First-principles data

Formula  Space group  System  Theory  Remark  E_f [eV per atom]
Zr₂Ti₂S₅Se₃  -  ultrathin sheet  PBE  doubtful: it includes the strain energy of another functional's geometry  -1.34
MoRuAl₄  Cmmm  -  PET-OMAD-S (machine-learned potential)  -  -0.37